[HSE06 on r2SCAN geometries] am-InGaZnO₄, Zn atom (neighbours O at 1.92, 1.92, 2.09 and 2.32 Å; nearest metal Zn at 2.83 Å; 2.21 Å from the defect) at an O vacancy (charge +1; the missing O was bonded to 1 In, 1 Ga and 2 Zn; nearest metals Ga at 1.9 Å, Zn at 2.2 Å, Zn at 2.3 Å, In at 2.4 Å and Zn at 3.3 Å) (remark: a learned potential made the glass; it may ionize in a larger cell; this form is never the stable one in HSE06): net s spin on the atom (in its PAW sphere) = 0.008 electrons, net p spin on the atom (in its PAW sphere) = 0.013 electrons, net d spin on the atom (in its PAW sphere) = 0.012 electrons